First-principles data

Se adatom on a freestanding InSe monolayer by r2SCAN+rVV10 with spin–orbit coupling (remark: the same atoms are lower as another defect; such values missed their lab check) -> transition level above valence band (+2/+1) -0.85 eV, transition level below conduction band (+2/+1) 2.89 eV, transition level relative to the vacuum level (+2/+1) -7.09 eV, transition level above valence band (+1/0) -0.01 eV, transition level below conduction band (+1/0) 2.06 eV, transition level relative to the vacuum level (+1/0) -6.25 eV
Ge(110) with H termination away from the reaction site, reaction Br* + H* → HBr(g) (recombinative desorption) at two bonded surface atoms (Ge-Br and Ge-H), 1.36 nm² cell by transition-state theory on r2SCAN+rVV10 (remark: this method missed its lab check on barriers; the products lie above the transition state) -> log10 of the rate constant of crossing the barrier in s⁻¹ (300 °C) -4.1, log10 of the rate constant of crossing the barrier in s⁻¹ (400 °C) -1.5, log10 of the rate constant of crossing the barrier in s⁻¹ (500 °C) 0.4
BMe3 adsorbed on bare cubic TaN(100), distorted, coverage 0.65 per nm², intact by r2SCAN+rVV10 (remark: the thin slab distorts; the surface is metastable, as it has a lower form) -> shortest bond from adsorbate C to surface Ta 2.67 Å, shortest bond from adsorbate H to surface Ta 2.25 Å, shortest bond from adsorbate B to surface N 1.61 Å, largest change in B-C bond length on adsorption 0.095 Å, largest change in C-H bond length on adsorption 0.024 Å
Si1 Ta2 [I4/mcm, #140] by RPBE (remark: not checked against measurements) -> Schottky defect formation energy per formula unit (defects far apart) 7.38 eV, antisite pair formation energy (defects far apart) 5.73 eV, Ta Frenkel pair formation energy (defects far apart) 10.24 eV, Si Frenkel pair formation energy (defects far apart) 7.39 eV
amorphous HfO₂ with a surface F density of 6.7 nm⁻², reaction aniline → NHPh* + H* (by N-H scission), 1.19 nm² cell by r2SCAN+rVV10 (remark: one patch of a glass that a learned potential made; the slab has a lower form) -> length of the new H-O bond in the product 0.97 Å, length of the new N-Hf bond in the product 2.18 Å
isolated neutral Nb–Os diatomic system, lowest electronic state found, head-on collision, by centre-of-mass energy by scalar-relativistic ωB97M-V (remark: not checked against measurements; lacks spin-orbit coupling, which matters here) -> distance of closest approach (at 1 eV) 1.659 Å, distance of closest approach (at 3 eV) 1.615 Å, distance of closest approach (at 10 eV) 1.512 Å, distance of closest approach (at 30 eV) 1.363 Å, distance of closest approach (at 100 eV) 1.153 Å
MFM capacitor at V = 0 (film: Pca21 ZrO₂ (001), both electrodes: V (110)), 8 cation planes thick, bcc V strained to fit the film, abrupt single-domain model, polarization counted from cubic fluorite by RPBE on r2SCAN+rVV10 geometries (remark: the same calculation in r2SCAN+rVV10 missed its lab check; a band edge is near the Fermi level in r2SCAN+rVV10, so carriers may spill into the film; includes any change in the interface's bonding) -> change in the electron barrier on polarization switching (pointing away from the electrode minus toward it) 0.55 eV
clean ruthenium (0001) surface, reaction HfCp(NMe2)3 → C11H22HfN3* + H* (by C-H scission; HfCp(NMe2)3 = (cyclopentadienyl)tris(dimethylamido)hafnium) at a full inhibitor layer of butanethiol (bound by BuSH → C4H9S* + ½ H2; 5.7 per nm²), less one molecule per cell,, 1.57 nm² cell, gas at 10 Pa by transition-state theory on optB88-vdW//r2SCAN+rVV10 (remark: not checked against measurements; a higher saddle may lie on the way; a product has no bond to the surface, and might desorb; an unconfirmed saddle; assumes that the H is carried off; with estimated vibrations) -> log10 of the net rate per site in s⁻¹, ignoring competing reactions (150 °C) -24.1, log10 of the net rate per site in s⁻¹, ignoring competing reactions (250 °C) -20.8, log10 of the net rate per site in s⁻¹, ignoring competing reactions (350 °C) -18.6
gas-phase dissociation BMe2(NHMe) → BMe(NHMe) + CH3 by CCSD(T)//ωB97X-D3(BJ) (remark: not checked against measurements) -> bond dissociation energy at 0 K 4.37 eV
a 2-atom Pt cluster on bare β-Si3N4(0001), lowest heaped or upright form by r2SCAN+rVV10 (remark: the surface is metastable, as it has a lower form) -> shortest Pt-Pt distance within the cluster 2.34 Å, shortest distance to a surface N atom 2.03 Å, net Bader charge on the cluster -0.22 e, net Hirshfeld spin moment on the cluster 1.8 μB, adhesion energy against the free cluster frozen in this shape (positive if bound) 4.20 eV
gas-phase dissociation B(vinyl)⁺ → B + C2H3⁺ by ωB97M-V//ωB97X-D3(BJ) (remark: not checked against measurements) -> dissociation energy at 0 K 4.26 eV
the gas-phase dissociative ionization e⁻ + AlMe(hfac) → Al(hfac) + CH3⁺ + 2 e⁻, hfac: hexafluoroacetylacetonato by PBE0-D3(BJ)//ωB97X-D3(BJ) (remark: not checked against measurements) -> thermochemical threshold energy at 0 K 13.06 eV
alpha-quartz SiO₂ [P3₂21, #154], point defect V_O, net spin 1 μB at charge +1 and 0 μB at charge 0, in a metastable form at charge +1 by HSE (remark: one charge is never the lowest (negative U); such energies were too low in their lab check) -> vertical emission energy if radiative (electron capture at charge +1) 4.00 eV, vertical photoionization energy (hole release from charge +1) 3.83 eV
low-density amorphous structure of InGaZnO₄ at 4.75 grams per cubic centimetre, O atom (bonded to 1 In, 1 Ga and 2 Zn; to 1 In, 1 Ga and 1 Zn without the defect; 3.05 Å from the defect) at an O vacancy (charge +2; the missing O was bonded to 2 In and 1 Ga; nearest metals Ga at 2.0 Å, In at 2.4 Å, Zn at 2.8 Å, Ga at 2.8 Å and In at 2.8 Å) by HSE06 on r2SCAN geometries (remark: such values missed their lab check; a learned potential made the glass; includes a lasting rearrangement of the glass) -> quadrupole coupling C_Q of ¹⁷O -2.52 MHz
bare, unpassivated (1̄11) surface of the monoclinic polymorph of ZrO₂, F atom (bonded to 3 Zr of the surface) of reacted F2 (split into 2 × F (on Zr)), coverage 0.75 per nm² by PBEsol ΔSCF on r2SCAN+rVV10 geometries (remark: not checked against measurements; other products may be lower) -> core-level F 1s binding-energy shift (relative to F bonded to F in gaseous F2) -6.54 eV
gas-phase oxidative-addition pathway from IrCl(CO)₃ + H₂O to IrH(OH)Cl(CO)₃ by r2SCAN-D4//ωB97X-D3(BJ) (remark: the same calculation in ωB97M-V missed its lab check on activation energies) -> activation enthalpy at 298 K (from separated reactants, singlet path) 158.5 kJ/mol